At the LDA level, monoclinic Au3POSe3 (Cm, #8) shows a density of states within about 0.2 eV of the Fermi level of 0.126 states/eV per atom. At the r2SCAN level, orthorhombic Nb3VO8 (Pmmm, #47) (under uniaxial strain of -1.6% in the [100] direction) shows a density of states within about 0.4 eV of the Fermi level of 0.385 states/eV per atom, a spin polarisation near the Fermi level of 43.85 %, a largest spin moment on one atom of 1.967 μB, an energy relative to the unstrained cell of 2.402 meV/atom and a uniaxial stress, positive in tension of -3.810 GPa. At the LAK level, orthorhombic N (nitrogen) (Immm, #71) shows a median energy of the optical transitions of 12.32 eV. At the PBEsol level, EuCo4P3 (P4/mmm) (+1% biaxial strain in the (001) plane) shows a net moment of 0.86 μB/atom. At the r2SCAN level, cubic CdO (cadmium oxide) (Fm-3m, #225) (biaxially strained by +1.6% in the (001) plane, cell otherwise fixed) shows a computed band gap of 0.00 eV. When CdO (Fm-3m) is measured, the optical gap is 2.29 eV (polycrystal, direct, Burstein-shifted, electron concentration 0.9 to 1.6e20 cm-3, photocurrent quantum yield spectra). According to LDA, thortveitite-type indium disilicate (external pressure of 3 GPa) has a mean electron mass of 0.37 m_e. At the LDA level, Zn2PN3 (Cmc21) (remark: doubtful: it includes the strain energy of another functional's geometry) shows an energy of formation of -0.70 eV/atom. At the PBEsol level, tetragonal MgPd5Ga2 (I4/mmm, #139) shows a bulk modulus of 155 GPa. At the r2SCAN+rVV10 level, tetragonal CSe2 (carbon diselenide) (P4_2/mnm, #136) shows an energy relative to the Pnma structure of 20.75 meV/atom. According to r2SCAN, monoclinic ScAg3As2O8 (C2/m, #12) (biaxial ε∥ = +1.6%, (100) plane) has an energy relative to the unstrained cell of 2.267 meV/atom and a mean in-plane stress, positive in tension of 1.928 GPa. At the PET-OMat-S (machine-learned potential) level, rhombohedral CoCuAl5 (R3m, #160) shows an energy of formation of -0.14 eV/atom. At the PBEsol level, trigonal CsGeSbI6 (P312, #149) shows a lowest optical phonon at the zone centre (negative if imaginary) of 16.25 cm⁻¹, a mean electronic relative permittivity of 4.870 and a long-wavelength refractive index (mean over directions) of 2.207. At the HSE06 level, tetragonal PdFe2CoNi (P4mm, #99) (remark: doubtful: it includes the strain energy of another functional's geometry) shows an energy of formation of -0.25 eV/atom. At the PET-MAD-S 1.6 (machine-learned potential) level, hexagonal Al3Y3AgCuIn (P-6, #174) (remark: without LO-TO splitting) shows a top optical phonon of 300 cm-1. According to r2SCAN+D3(BJ)-ATM, monoclinic Pd2AlSn (P2_1/c, #14) (under uniaxial strain of -2.4% in the [001] direction) has a volume of 17.1 Å³/atom. At the r2SCAN level, rhombohedral Au5Ge (R32, #155) shows a density of states within about 0.2 eV of the Fermi level of 0.276 states/eV per atom.